[r2SCAN+rVV10] Cu3GeTe4 (Pmn21): Bader partial charge averaged over Cu sites = 0.20 e, Bader partial charge averaged over Ge sites = 0.39 e, Bader partial charge averaged over Te sites = -0.25 e
[r²SCAN] orthorhombic OsURbO6 (Imma): average QTAIM atomic volume of Rb = 30.6 Å³, average QTAIM atomic volume of U = 14.4 Å³, average QTAIM atomic volume of Os = 10.5 Å³, average QTAIM atomic volume of O = 15.5 Å³
[r²SCAN] monoclinic PaCeLi2Se4 (P2/m): DOS(EF) = 0.26 per eV per atom
[r²SCAN] rhombohedral Ga3Rh4Cr (R-3m): Ga 4p orbital occupancy per atom = 2.1, occupied Ga 4p band centre relative to EF = -4.38 eV
[r²SCAN] tetragonal AlPdTa (I4mm): imaginary dielectric function ε2 (interband only) at 0.5 eV = 3.5, imaginary dielectric function ε2 (interband only) at 0.75 eV = 28, imaginary dielectric function ε2 (interband only) at 1 eV = 30, imaginary dielectric function ε2 (interband only) at 1.25 eV = 39, imaginary dielectric function ε2 (interband only) at 1.5 eV = 31, imaginary dielectric function ε2 (interband only) at 2 eV = 21
[r²SCAN] orthorhombic Na2LuWO8P (Ibca): electron effective mass for density of states calculations = 4.9 m₀, effective density of states at the conduction band edge at room temperature = 2.7e+20 cm⁻³, spacing of the two lowest CBs = 0.00 eV, hole effective mass = 9.9 m₀, mh* (DOS) = 11 m₀, 300 K effective density of valence-band states NV = 8.9e+20 cm⁻³
[r²SCAN] tetragonal Ag2SrF11 (I4/mcm): G-modulus = 19.4 GPa, elastic modulus (E) = 51.1 GPa, ν = 0.31, mass density = 3.93 g/cm^3, bulk modulus (K) = 43.8 GPa, universal anisotropy factor AU = 0.62
[r²SCAN] monoclinic Au6AgY2 (C2/m): imaginary dielectric function ε2 (interband only) at 3 eV = 9.2, imaginary dielectric function ε2 (interband only) at 5 eV = 6.4